According to HSE06-D3(BJ)//r2SCAN+rVV10 with a CCSD(T) cluster correction, the etch step (*O)2SiF2 + NH3(g) → (*O)SiF2(NH2) + *OH (NH3 breaking the Si-O back bond) on α-quartz SiO₂(0001) slab at a geminal hydroxyl coverage of 9.7 OH/nm² (in-plane cell area of 1.44 nm²) (remark: not checked against measurements) has an adsorption energy E_ads before reaction (negative = exothermic) of -0.78 eV and a ΔE_rxn from isolated reactants to product of 0.67 eV.